Calculated properties

Br2F8K (C2/m, No. 12) by r²SCAN+rVV10 => formation enthalpy -1.37 eV atom⁻¹
CaGa2IrPt (P4/nmm, No. 129) by r²SCAN => formation enthalpy -0.80 eV atom⁻¹
Pd4Y (I4/m, No. 87) by r²SCAN => formation enthalpy -0.65 eV atom⁻¹
Fe2Ge4LaY (Pm, No. 6) by r²SCAN => formation enthalpy -0.51 eV atom⁻¹
Cl2F2NaTi (C2/c, No. 15) by r²SCAN+U => formation enthalpy -2.73 eV atom⁻¹
Ag3CaIn2 (P63/mmc, No. 194) by r²SCAN => formation enthalpy -0.25 eV atom⁻¹
AgBe2F8Rb3 (P-3m1, No. 164) by r²SCAN => formation enthalpy -3.02 eV atom⁻¹
B16Ni5 (Pmma, No. 51) by r²SCAN => formation enthalpy -0.04 eV atom⁻¹
BaSr2CaNi (P4/mmm) by r²SCAN => formation enthalpy 0.04 eV atom⁻¹
AgCu7 (P-1, No. 2) by r²SCAN => formation enthalpy 0.06 eV atom⁻¹
TaVRu (P4/nmm) by r²SCAN => formation enthalpy -0.33 eV atom⁻¹
Na3(CO3)F (R-3c) by r²SCAN => formation enthalpy -2.14 eV atom⁻¹
Cl5CuU (C2/c, No. 15) by r²SCAN+U => formation enthalpy -1.64 eV atom⁻¹
Hf2In5 (P4/mbm) by r²SCAN => formation enthalpy -0.25 eV atom⁻¹
calcium nitride fluoride (R-3m, No. 166) by r²SCAN => formation enthalpy -2.26 eV atom⁻¹
Ca2In9La (P4/mmm, No. 123) by r²SCAN => formation enthalpy -0.47 eV atom⁻¹